First-principles data

| crystal | system | theory | remark | segregation energy from a substitutional site in bulk Rh (negative if bound) (most stable site) [eV] |
|---|---|---|---|---|
| Co at the Σ11 (113)[1-10] symmetric tilt grain boundary in fcc Rh | one solute atom per 0.84 nm² | RPBE | the same calculation in r2SCAN missed its lab check | -0.08 |
| Al segregant at the Ti-terminated Rh(111)/TiN(111) coincidence interface | interfacial solute density of one atom per 1.00 nm², 16:13 surface cells in coincidence at 13.9°, TiN side strained by -0.4% and -0.4% | PBEsol | not checked against measurements; an idealized interface, with no sites tried inside the TiN | -0.03 |
| fluorine at the coincidence-lattice interface of rhodium (111) with the (0001) face of β-phase Si3N4 | interfacial solute density of one atom per 1.56 nm², 25:3 surface cells in coincidence at 30°, Si3N4 side strained by 2% and 2% | PBEsol | not checked against measurements; an idealized interface, with no sites tried inside the Si3N4 | -3.15 |
| Mg segregant at the O-terminated Rh(111)/SiO2(0001) coincidence interface (SiO2 as α-quartz) | interfacial solute density of one atom per 0.81 nm², 13:4 surface cells in coincidence at 13.9°, SiO2 side strained by -1.5% and -1.5% | PBEsol | not checked against measurements; an idealized interface, with no sites tried inside the SiO2; a lower, rearranged form isn't counted | -2.21 |